First-principles data

When a thin (001)-oriented layer of iron (Fe) (thickness ~13 Å, Mo replacing the outermost Fe atoms) is calculated with WC, the net spin moment is 1.69 μB per atom.

When PtCoCu4Ni2 (P4/mmm) is calculated with GGA-PBE, the net spin moment is 0.32 μB per atom.

We ran HSEsol on LiCrPBr (P3m1) and found that its net spin moment is 0.75 μB per atom.

We ran r²SCAN on a (111) slab of nickel (Ni) (4.0 Å thick layer) and found that its net spin moment is 0.79 μB per atom.